First-principles data

MoWS₄ [Cmm2], neutral V_S center, 4e (0, 0.12, 0.33), S-rich environment
functional: r2SCAN+rVV10
defect formation energy: 3.11 eV

GaBa₂GeN [P2₁/m], neutral V_N center, under nitrogen-rich conditions
functional: r2SCAN+rVV10
defect formation energy: 1.51 eV

Cu₂CaSi₂ [I4/mmm], neutral V_Cu center, under copper-rich conditions
functional: r2SCAN meta-GGA
defect formation energy: 1.45 eV

Sr2NiIrO6 [P21/c], neutral O vacancy, site 4e at 0.21 0.0 0.26, O-rich
functional: r2SCAN+U
defect formation energy: 3.36 eV

CaMn2Ge2 [I4/mmm], neutral Ge vacancy, Ge-rich
functional: r2SCAN meta-GGA
defect formation energy: 2.02 eV

SnGe₃ [P4̄m2], neutral V_Sn center, under tin-rich conditions
functional: r2SCAN meta-GGA
defect formation energy: 2.50 eV

Ba3Ta6Si4O26 [P-62m], neutral O vacancy, site 2d at 1/3 2/3 0.5, O-rich
functional: r2SCAN meta-GGA
defect formation energy: 5.59 eV

MgSr₂BaSi₂O₈ [P3̄m1], neutral V_Mg center, under magnesium-rich conditions
functional: r2SCAN meta-GGA
defect formation energy: 9.57 eV

In₂Sr₄N [I4₁/amd], neutral V_In center, under indium-rich conditions
functional: r2SCAN meta-GGA
defect formation energy: 1.91 eV

Zn₃Zr₃N [Fd3̄m], neutral V_Zr center, under zirconium-rich conditions
functional: r2SCAN meta-GGA
defect formation energy: 2.92 eV

Co₂SrGe₂ [I4/mmm], neutral V_Co center, under cobalt-rich conditions
functional: r2SCAN meta-GGA
defect formation energy: 0.74 eV

NbS₄ [C2/c], neutral V_S center, 8f site at (0.23, 0.31, 0.76), S-rich conditions
functional: r2SCAN+rVV10
defect formation energy: 0.94 eV

PdMnZr₂ [P4/mmm], neutral V_Zr center, under zirconium-rich conditions
functional: r2SCAN meta-GGA
defect formation energy: 2.12 eV

GaIr₅Mg₂B₂ [P4/mbm], neutral V_Ir center, under Ir-rich conditions, 8j site with fractional coordinates 0.07, 0.21, 0.5
functional: r2SCAN meta-GGA
defect formation energy: 1.96 eV

chalcopyrite AgInS2 [I-42d], neutral S vacancy, S-rich
functional: r2SCAN meta-GGA
defect formation energy: 2.15 eV

BaV2O6 [C222], neutral V vacancy, site 8l at 0.18 0.43 0.26, V-rich
functional: r2SCAN meta-GGA
defect formation energy: 11.12 eV

K₂Mn₂C₁₂O₁₂·2H₂O [P2₁/c], neutral V_O center, 4e (0.39, 0.17, 0.56), O-rich environment
functional: r2SCAN+rVV10
defect formation energy: 3.44 eV

Zn₂Sr [P6₃/mmc], neutral V_Zn center, 6h position, fractional coordinates 0.85, 0.69, 0.25, under zinc-rich conditions
functional: r2SCAN meta-GGA
defect formation energy: 0.82 eV

YRh2B2C [I4/mmm], neutral Y vacancy, Y-rich
functional: r2SCAN meta-GGA
defect formation energy: 5.91 eV

Y₂CaO₄ [Fd3̄m], neutral V_Y center, under yttrium-rich conditions
functional: r2SCAN meta-GGA
defect formation energy: 13.91 eV

Ni₂CaP₂ [I4/mmm], neutral V_Ca center, under calcium-rich conditions
functional: r2SCAN meta-GGA
defect formation energy: 3.33 eV

Lu₆Ge₄O₁₇ [P2/c], neutral V_Lu center, Wyckoff position 4g (0.45, 0.25, 0.03), Lu-rich limit
functional: r2SCAN meta-GGA
defect formation energy: 13.87 eV

Cu2CdSnTe4 [I-42m], neutral Cd vacancy, Cd-rich
functional: r2SCAN+rVV10
defect formation energy: 1.27 eV

Mg₂₃La₆Sb [Fm3̄m], neutral V_Sb center, under antimony-rich conditions
functional: r2SCAN meta-GGA
defect formation energy: 3.51 eV